Computed values

| Crystal | Case | Functional | Remark | Result |
|---|---|---|---|---|
| a Si dangling bond (backed by three O) near the interface of SiO2 on Si(001) (model 2) | 2.6 Å into the amorphous SiO2 from interface 1 | hybrid DFT (HSE06) | one site in one model; one charge is only metastable; this method missed its lab check | transition level above valence band of Si (0/-1) 1.50 eV |
| near-interface trivalent silicon (two Si back bonds, one O back bond), HfSiO<sub>4</sub> on Si(001) | 0.7 Å inside the Si from interface 1, where its top (001) surface meets HfSiO<sub>4</sub> | TASK | one site in one model; the same calculation in HSE06 failed its lab check | transition level above valence band of Si (+1/0) 0.03 eV; transition level above valence band of Si (0/-1) 0.95 eV |
| interstitial H near the interface of Hf0.5Zr0.5O2/SiO2 on Si(001) | 4.8 Å into the amorphous Hf0.5Zr0.5O2 from interface 2, the first interface of SiO2 with Hf0.5Zr0.5O2, bonded to 1 O at charge +1, bonded to 1 Hf + 2 Zr at charge -1 | hybrid DFT (HSE06) | one site in one model; this method missed its lab check | transition level above valence band of Si (+1/-1) 0.25 eV; transition level below conduction band of Si (+1/-1) 0.88 eV; transition level above valence band of amorphous SiO2 (+1/-1) 3.76 eV; transition level below conduction band of amorphous SiO2 (+1/-1) 3.72 eV; transition level above valence band of amorphous Hf0.5Zr0.5O2 (+1/-1) 3.46 eV; transition level below conduction band of amorphous Hf0.5Zr0.5O2 (+1/-1) 1.85 eV |
| Si4O5N2 on Si(001) | Si dangling bond (backed by three Si, a model of the Pb1 centre) with P in place of the Si near the interface, 1.1 Å into the Si from interface 2 | DFT (r2SCAN) | one site in one model; one charge is only metastable; the same calculation in HSE06 missed its lab check | transition level above valence band of Si (+1/0) -1.25 eV |
| V_Si near the HfO<sub>2</sub>/Si(001) interface | 4-fold Si-coordinated site in Si, 3.1 Å away from interface 1, where the upper Si(001) face meets HfO<sub>2</sub> | hybrid DFT (HSE06) | one site in one model; a metastable level; this method missed its lab check | transition level above valence band of Si (-1/-2) 0.94 eV; transition level below conduction band of Si (-1/-2) 0.19 eV; transition level above valence band of amorphous HfO2 (-1/-2) 3.15 eV; transition level below conduction band of amorphous HfO2 (-1/-2) 2.41 eV |
| an N vacancy near the interface of Si3N4 on Si(111) | 2.9 Å into the amorphous Si3N4 from interface 2, at a site bonded to 3 Si | TASK | one site in one model; one charge is only metastable; includes a wider rearrangement of the stack; the same calculation in HSE06 missed its lab check | transition level above valence band of Si (+1/-1) -0.24 eV; transition level above valence band of Si (0/-1) -1.45 eV |